## Ir2Ba4O9 [P-3m1, no. 164]
r²SCAN results
bulk modulus K: 93 GPa

## ordered ZnTe0.75S0.25 [R3m, no. 160]
r²SCAN results
bulk modulus K: 54 GPa

## K2Si2S5 [C2/c, no. 15]
r²SCAN+rVV10 results
bulk modulus K: 20 GPa

## PdBa4O6 [R-3c, no. 167]
r²SCAN results
bulk modulus K: 84 GPa

## Ag2HgGeSeS3 [Cm]
r²SCAN results
bulk modulus K: 53 GPa

## InLa2Si2 [Pbam, no. 55]
r²SCAN+rVV10 results
bulk modulus K: 67 GPa

## FeCo5Ga2 [I4/mmm]
r²SCAN results
bulk modulus K: 180 GPa

## Rb2SiS3 [C2/m, no. 12]
r²SCAN results
bulk modulus K: 18 GPa

## Ba2S3 [I41md, no. 109]
r²SCAN+U+rVV10 results
bulk modulus K: 40 GPa

## ScAsTe [Pnma, no. 62]
r²SCAN results
bulk modulus K: 73 GPa

## CuGd3O6 [P-1, no. 2]
r²SCAN results
bulk modulus K: 138 GPa

## Zn17Y2 [R-3m, no. 166]
r²SCAN results
bulk modulus K: 95 GPa

## NbGaO4 [C2/m, no. 12]
r²SCAN results
bulk modulus K: 188 GPa

## ordered Cd0.8Zn0.2Te [I-4, no. 82]
r²SCAN results
bulk modulus K: 42 GPa

## SnCrSbO6 [P42nm, no. 102]
r²SCAN+U results
bulk modulus K: 217 GPa

## Zr4HfN4 [I4/m, no. 87]
r²SCAN results
bulk modulus K: 223 GPa